Simulation summary

Formula, Case, Theory, Remark, ΔE_rxn [eV]
Ga dangling bond back-bonded to three N atoms near the interface of SiO2 on the polar faces of GaN, "0.7 Å into the GaN from interface 1, the Ga face, (0001), of GaN against SiO2, total charge 0, reaction: among the atoms of Ga-Cl + H2O, a step that breaks Ga-O, Ga-O and Ga-Cl and forms Ga-Cl, Ga-O and Ga-O", HISS, one path at one site in one model; not checked against measurements, -0.42
Ga dangling bond with two As and one O back-bond near the Al2O3/cation-terminated In0.5Ga0.5As(001) interface, "0.5 Å into the In0.5Ga0.5As from interface 2, the lower cation-terminated (001) face of In0.5Ga0.5As against Al2O3, total charge 0, reaction: among the atoms of Ga-H + HCl, a step that breaks Ga-H, Al-O, Al-O and O-H and forms Ga-Cl, In-Cl and H-H", RPBE, "one path at one site in one model; the start was held apart, and is no minimum; the path dips below its start; the start differs between HSE06 and r2SCAN; not checked against measurements", -1.86